Computed values

## Nb₅Mo₄ [P3̄m1, #164], (0001)-oriented surface, 8.3 Å film
BEEF-vdW results
remark: doubtful: it includes the strain energy of another functional's geometry
surface energy: 2.7 J/m²

## NbWB [Cmcm], (100) surface, 8.1 Å film
r2SCAN results
surface energy: 4.2 J/m²

## HfZr3N2 [Amm2], (010) surface, 11.4 Å film
MACE-MPA-0 (machine-learned potential) results
surface energy: 1.9 J/m²

## Y4ZnAl3 [P4/mmm], (110) surface, 7.5 Å film
PBEsol results
surface energy: 1.3 J/m²

## Y₃ZnGa₃Ge₂ [P6̄2m, #189], (101̄0)-oriented surface, 18.3 Å film
PBEsol results
surface energy: 1.2 J/m²

## ordered CdS₀.₈Se₀.₂ [R3̄m, #166], (112̄0)-oriented surface, 3.8 Å film
vdW-DF results
remark: doubtful: it includes the strain energy of another functional's geometry
surface energy: 0.5 J/m²

## Co₂ZnSi [P4/mmm, #123], (110)-oriented surface, 7.6 Å film
SevenNet-l3i5 (machine-learned potential) results
surface energy: 1.5 J/m²

## Lu2O2Se [P63/mmc], (11-20) surface, 3.7 Å film
vdW-DF-cx results
remark: doubtful: it includes the strain energy of another functional's geometry
surface energy: 1.2 J/m²

## MgZnGa [P6̄m2, #187], (112̄0)-oriented surface, 8.7 Å film
HSEsol results
remark: doubtful: it includes the strain energy of another functional's geometry
surface energy: 0.9 J/m²

## Li2BaAs2 [I4/mmm], (100) surface, 9.0 Å film
r2SCAN results
surface energy: 0.9 J/m²

## LiPF₆ [Fm3̄m, #225], (001)-oriented surface, 14.6 Å film
PET-MAD-S 1.6 (machine-learned potential) results
surface energy: 0.2 J/m²

## GdO₂ [C2/m, #12], (010)-oriented surface, 5.8 Å film
r2SCAN results
surface energy: 1.4 J/m²

## Ta₅Fe [P4/mmm, #123], (110)-oriented surface, 6.7 Å film
HISS results
remark: doubtful: it includes the strain energy of another functional's geometry
surface energy: 2.8 J/m²

## Sc2InAlN4 [P4mm], (110) surface, 8.9 Å film
HSE06 results
surface energy: 0.9 J/m²

## MgZrO₃ [R3̄, #148], (101̄1)-oriented surface, 8.8 Å film
PBEsol results
surface energy: 1.5 J/m²

## PdAu₂Al₆ [Immm, #71], (001)-oriented surface, 6.3 Å film
HSEsol+SOC results
remark: doubtful: it includes the strain energy of another functional's geometry
surface energy: 1.4 J/m²

## Pt5Cu [C2/m], (100) surface, 17.4 Å film
MS1 results
remark: doubtful: it includes the strain energy of another functional's geometry
surface energy: 2.1 J/m²

## In5Sn [R32], (10-10) surface, 8.2 Å film
PBEsol results
surface energy: 0.5 J/m²

## orthorhombic Pt₃Si, (001)-oriented surface, 11.0 Å film
PBEsol results
surface energy: 2.0 J/m²

## ScInSe2 [R-3m], (11-20) surface, 9.6 Å film
SevenNet-0 (machine-learned potential) results
surface energy: 0.5 J/m²

## Rh₅Pt₂ [I4/mmm, #139], (100)-oriented surface, 6.7 Å film
BLYP results
remark: doubtful: it includes the strain energy of another functional's geometry
surface energy: 1.7 J/m²

## Sc2Pd2Ga [Immm], (001) surface, 11.5 Å film
r2SCAN results
surface energy: 1.4 J/m²

## Hf₅CoZn₄ [P4/mmm, #123], (110)-oriented surface, 9.1 Å film
LDA results
remark: doubtful: it includes the strain energy of another functional's geometry
surface energy: 2.4 J/m²

## P₄N₆O [Pnnm, #58], (010)-oriented surface, 10.3 Å film
PBEsol results
surface energy: 1.1 J/m²

## Pb₈Te [I4/mmm, #139], (001)-oriented surface, 10.0 Å film
optPBE-vdW results
remark: doubtful: it includes the strain energy of another functional's geometry
surface energy: 0.4 J/m²

## NiCuAl₂ [Fm3̄m, #225], (110)-oriented surface, 4.1 Å film
PBEsol results
surface energy: 1.5 J/m²

## Cu₃Al₅ [C2/m, #12], (100)-oriented surface, 4.6 Å film
MS-PBEl results
remark: doubtful: it includes the strain energy of another functional's geometry
surface energy: 1.2 J/m²

## LaPdAuAg [R3m], (11-20) surface, 6.9 Å film
PBEsol results
surface energy: 1.1 J/m²

## GaAl₃N₂P₂ [P3m1, #156], (112̄0)-oriented surface, 8.7 Å film
HSE06 results
remark: doubtful: it includes the strain energy of another functional's geometry
surface energy: 0.4 J/m²

## UCoGe [Pnma, #62], (010)-oriented surface, 6.5 Å film
r2SCAN results
remark: doubtful: it includes the strain energy of another functional's geometry
surface energy: 1.4 J/m²

## HfTiNbSn [P4mm, #99], (110)-oriented surface, 12.3 Å film
HSE06 results
remark: doubtful: it includes the strain energy of another functional's geometry
surface energy: 1.7 J/m²

## CoNi2Sn4 [C2/m], (001) surface, 15.0 Å film
SevenNet-0 (machine-learned potential) results
surface energy: 0.6 J/m²